{"formula": "TaSiC₂", "sg": "P3m1, #156", "xc": "r²SCAN", "remark": "doubtful: it includes the strain energy of another functional's geometry", "energy of formation [eV/atom]": -0.08}
{"formula": "ZrTiTa₂Si₄", "sg": "Pmm2, #25", "xc": "AM05", "remark": "doubtful: it includes the strain energy of another functional's geometry", "energy of formation [eV/atom]": -0.48}
{"formula": "IrPb", "sg": "P6/mmm, #191", "xc": "DFT-LDA", "remark": "doubtful: it includes the strain energy of another functional's geometry", "energy of formation [eV/atom]": 0.32}
{"formula": "Hf₂GeSiO₈", "sg": "Pmmm, #47", "xc": "SevenNet-l3i5 (machine-learned potential)", "energy of formation [eV/atom]": -2.70}
{"formula": "Ba10InAl10Sb", "sg": "Pmm2", "xc": "GGA-PBE", "remark": "doubtful: it includes the strain energy of another functional's geometry", "energy of formation [eV/atom]": -0.45}
{"formula": "Sr₃MnRuO₆", "sg": "R-3c, #167", "xc": "PBE+U", "energy of formation [eV/atom]": -2.55}
{"formula": "Al2Se3", "sg": "P61", "xc": "PET-OMAD-S (machine-learned potential)", "energy of formation [eV/atom]": -0.81, "experiment": "Al2Se3 (phase not stated): formation enthalpy -135 kcal/mol (298 K)"}
{"formula": "Ba₂SnRuO₆", "sg": "P4/mmm, #123", "xc": "SevenNet-l3i5 (machine-learned potential)", "energy of formation [eV/atom]": -1.91}
{"formula": "ZrMnAs", "sg": "Pnma", "xc": "GGA-PBE", "energy of formation [eV/atom]": -0.78}
{"formula": "Li₄CuF₅", "sg": "I4/mmm, #139", "xc": "optB88-vdW", "remark": "doubtful: it includes the strain energy of another functional's geometry", "energy of formation [eV/atom]": -2.69}
{"formula": "ScAlN2", "sg": "C2/m", "xc": "DFT-LDA", "energy of formation [eV/atom]": -1.96}
{"formula": "SnMoS₄", "sg": "Cm, #8", "xc": "PBE+D3(BJ)", "energy of formation [eV/atom]": -0.45}
{"formula": "MgP₂Mo₂O₁₀", "sg": "P1, #1", "xc": "GGA-PBE", "energy of formation [eV/atom]": -2.14}
{"formula": "Pb₂GeSn", "sg": "Pmm2, #25", "xc": "GGA-PBEsol", "energy of formation [eV/atom]": 0.24}
{"formula": "TiSiCSn", "sg": "R3m", "xc": "r2SCAN+rVV10", "remark": "doubtful: it includes the strain energy of another functional's geometry", "energy of formation [eV/atom]": 0.28}
{"formula": "Pb₄SnS₃Te₂", "sg": "I4mm, #107", "xc": "r²SCAN", "energy of formation [eV/atom]": -0.52}
{"formula": "Ga3AlBi4", "sg": "R3m", "xc": "GGA-PBE", "energy of formation [eV/atom]": 0.02}
{"formula": "Ca₆PSbCl₆", "sg": "P4/mmm, #123", "xc": "r²SCAN", "remark": "doubtful: it includes the strain energy of another functional's geometry", "energy of formation [eV/atom]": -2.22}
{"formula": "CdMg₃O₄", "sg": "P-4m2, #115", "xc": "MACE-MPA-0 (machine-learned potential)", "energy of formation [eV/atom]": -2.33}
{"formula": "AgMg₂InSe₄", "sg": "Cm, #8", "xc": "GGA-PBE", "energy of formation [eV/atom]": -0.82}
{"formula": "YLuAl₂O₆", "sg": "P-3m1, #164", "xc": "MACE-MPA-0 (machine-learned potential)", "energy of formation [eV/atom]": -3.43}
{"formula": "Cu2OSe", "sg": "P-4m2", "xc": "r²SCAN", "remark": "doubtful: it includes the strain energy of another functional's geometry", "energy of formation [eV/atom]": -0.36}
{"formula": "hexagonal YAlO3", "sg": "P63/mmc", "xc": "r²SCAN", "energy of formation [eV/atom]": -3.59, "experiment": "YAlO3 (perovskite, Pnma): formation enthalpy -1813.4 kJ/mol (298 K)"}
{"formula": "Pd2NiSb", "sg": "Pmma", "xc": "GGA-PBE", "energy of formation [eV/atom]": -0.26}
{"formula": "FeCoPtNi", "sg": "Pmmm, #47", "xc": "GGA-PBE", "energy of formation [eV/atom]": -0.15}
{"formula": "LiBiO3", "sg": "R32", "xc": "SevenNet-l3i5 (machine-learned potential)", "energy of formation [eV/atom]": -1.20}
{"formula": "Ca₂SnGeF₈", "sg": "P4mm, #99", "xc": "optB86b-vdW", "remark": "doubtful: it includes the strain energy of another functional's geometry", "energy of formation [eV/atom]": -3.12}
{"formula": "Co₃Ni₂Si₁₀", "sg": "Immm, #71", "xc": "PET-OMat-S (machine-learned potential)", "energy of formation [eV/atom]": -0.43}
{"formula": "SbFeNi2O6", "sg": "P21/c", "xc": "PBE+U", "energy of formation [eV/atom]": -1.53}
{"formula": "In4AlAs2Sb3", "sg": "Cm", "xc": "GGA-PBEsol", "energy of formation [eV/atom]": -0.13}
{"formula": "Ti₃SnC₄", "sg": "P-43m, #215", "xc": "PET-OMat-S (machine-learned potential)", "energy of formation [eV/atom]": 0.10}
{"formula": "EuHo2O4", "sg": "Pnma", "xc": "PBE+U", "energy of formation [eV/atom]": -3.76}